{"formula": "amorphous Si₃N₄ with surface densities of 4.3 NH₂ and 4.3 NH per nm²", "case": "reaction N-H* + Hf(MeCp)2Me(OMe) → N-Hf(MeCp)2(OMe)* + CH4 (Hf(MeCp)2Me(OMe) = methoxo(methyl)bis(methylcyclopentadienyl)hafnium) at a full inhibitor layer of acetic acid (bound by AcOH + NH2* → C2H3O2* + NH3; 4.3 per nm²), 1.16 nm² cell, gas at 10 Pa", "xc": "transition-state theory on HSE06-D3(BJ)//r2SCAN+rVV10", "remark": "not checked against measurements; a spectator ligand has slipped on or left its metal; its edge-sharing tetrahedra may be unusually reactive; one patch of a glass that a learned potential made; the slab has a lower form; with estimated vibrations", "log10(r_net / s⁻¹) per site at 150 °C, competing reactions neglected": -27.4, "log10(r_net / s⁻¹) per site at 250 °C, competing reactions neglected": -23.1, "log10(r_net / s⁻¹) per site at 350 °C, competing reactions neglected": -20.1}
{"formula": "surface reaction HCN_ads → CN_ads + H_ads on single-crystal Ru(10-11)", "xc": "rev-vdW-DF2", "remark": "not checked against measurements", "ΔE_rxn (species adsorbed separately) [eV]": -0.34}
{"formula": "α-cristobalite SiO2(101) with 4.9 single silanols per nm²", "case": "bis(ethylcyclopentadienyl)ruthenium adsorbed on a full inhibitor layer of (dimethylamino)trimethylsilane (bound by SiMe3(NMe2) + H* → SiC3H9* + C2H7N; 2.5 per nm²), 1.63 nm² cell", "xc": "HSE06-D3(BJ)//r2SCAN+rVV10", "remark": "not checked against measurements", "adsorption energy for molecular (undissociated) adsorption, negative if favorable [eV]": -0.68}
{"formula": "interstitial O at the Σ5 (210)[001] symmetric tilt grain boundary in fcc Cu", "case": "one O atom per 0.14 nm² of boundary, pulled along its normal at 0 K with the lateral lattice held, 30-site bicrystal 3.6 Å across at its narrowest with boundaries 12 Å apart, strain counted from the clean bicrystal's length, tension positive", "xc": "RPBE", "remark": "not fully relaxed; a rearranged structure's, as it has already given way in part", "normal stress at 12.75% strain [GPa]": 4.7, "normal stress at 13.5% strain [GPa]": 4.5, "normal stress at 15% strain [GPa]": 5.0}
{"formula": "(111) face of germanium capped with chlorine atoms", "case": "reaction SiH3(g) + Cl* → SiH3Cl(g) (abstraction by a radical) at a surface Ge atom, 1.25 nm² cell", "xc": "HSE06-D3(BJ)//r2SCAN+rVV10", "remark": "not checked against measurements", "E_ads before reaction (negative = bound) [eV]": -0.20, "energy of the separated products relative to the separated reactants [eV]": -1.04}
{"formula": "thermal atomic layer deposition of Mo on Mo(110) from MoOCl₄ and (CH₃)₂NNH₂, with MoOCl₄ dosed first", "case": "doses: 10 Pa for 2 s then 100 Pa for 10 s, with 5 s purges", "xc": "a mean-field microkinetic model on rev-vdW-DF2 (worse than guessing on published processes)", "remark": "this model missed its lab check; saturation is unsure, as dense layers rebuild the surface; no growth of Mo, with solid MoO2 favoured; that may be false, as this functional puts deposition too far uphill", "net Mo growth per cycle at 200 °C [atoms/nm²]": 0.00, "net Mo growth per cycle at 300 °C [atoms/nm²]": 0.00, "net Mo growth per cycle at 400 °C [atoms/nm²]": 0.00}
{"formula": "cubic RuSi", "sg": "Pm-3m", "case": "S at an interstitial site, most stable site, S next to 2 Si and 4 Ru, S taken from H2S with release of H2", "xc": "r2SCAN+rVV10 on rescaled r2SCAN geometries", "remark": "not checked against measurements; the small cell strains the interstitial, raising its energy", "solution energy without ZPE correction [eV]": 6.83, "zero-point-corrected dissolution energy (zero-point term from r²SCAN) [eV]": 6.77}
{"formula": "interstitial H in an amorphous SiO₂ stack with Ru(0001) electrodes on both sides and 1.1 extra O per nm²", "case": "3.2 Å inside the electrode from interface 2, 10.5×10¹³ per cm²", "xc": "LAK", "remark": "one site in one model; only its sign was checked against measurements", "change in n-type Schottky barrier height, ΔSBH_n (positive with rising EWF) [eV]": 0.00}